First-principles data

r²SCAN run on PtNi₃CuAl₃ [P4mm], Fe substituting for Pt (Fe_Pt), 1 of 4 replaced finished: DOS within ~0.4 eV of E_F = 0.453 states/eV per atom, degree of spin polarisation around E_F = -9.92 %, M_tot per cell = 2.585 μ_B, maximum spin magnetic moment on a single atom = 2.845 μ_B